| formula | symmetry | system | functional | remark | defect formation enthalpy ΔHf [eV] |
|---|---|---|---|---|---|
| tetragonal Al₅MoTi₂ | P4/mmm, no. 123 | neutral antisite molybdenum on the titanium sublattice (site 2 of 2), supercell size: 32 atoms, reference: pure elements | r2SCAN+SOC | - | 0.44 |
| tetragonal N₄V₃W₃ | P4mm, no. 99 | neutral missing vanadium atom (site 2 of 3), supercell size: 40 atoms, reference: pure elements | r²SCAN | - | 2.39 |
| Sc4Ru3Co | I4/mmm | neutral C interstitial, 32-atom cell, from the pure elements | r2SCAN+rVV10+SOC | doubtful: it includes the strain energy of another functional's geometry | -0.20 |
| tetragonal Cu₃Mg₄Rh | P4/mmm, no. 123 | neutral antisite magnesium on the copper sublattice (site 1 of 3), supercell size: 32 atoms, reference: pure elements | vdW-DF2 | doubtful: it includes the strain energy of another functional's geometry | 0.83 |
| Ni2CuSn | P4/mmm | neutral Ni vacancy, 32-atom cell, from the pure elements | PET-OMat-S (machine-learned potential) | - | 0.74 |
| monoclinic CaHfP₄Y₂ | P2/m, no. 10 | neutral missing calcium atom, supercell size: 32 atoms, reference: pure elements | r2SCAN+SOC | doubtful: it includes the strain energy of another functional's geometry | 5.56 |
| monoclinic AuCu₄Si | C2/m, no. 12 | neutral missing silicon atom, supercell size: 24 atoms, reference: pure elements | HSE06 | doubtful: it includes the strain energy of another functional's geometry | -0.14 |
| Sc2In3Ga3N8 | Cm | neutral N vacancy (site 6 of 8), 32-atom cell, from the pure elements | HSE06 | doubtful: it includes the strain energy of another functional's geometry | 2.48 |
| monoclinic Pt₃S₂Se₂Te₂ | C2/m, no. 12 | neutral antisite selenium on the tellurium sublattice, supercell size: 27 atoms, reference: pure elements | optB88-vdW | doubtful: it includes the strain energy of another functional's geometry | -0.35 |
| trigonal CGa₂NSc₄ | P-3m1, no. 164 | neutral antisite gallium on the scandium sublattice (next to 3 N), supercell size: 32 atoms, reference: pure elements | HSE06 | doubtful: it includes the strain energy of another functional's geometry | 2.60 |
| trigonal NbTaTi | P3m1, no. 156 | neutral missing tantalum atom, supercell size: 27 atoms, reference: pure elements | r²SCAN | - | 2.48 |
| RaB2SnO6 | R-3 | neutral B interstitial, 40-atom cell, from the pure elements | r²SCAN | doubtful: the cell's symmetry or starting geometry may have kept it from a lower structure | 7.18 |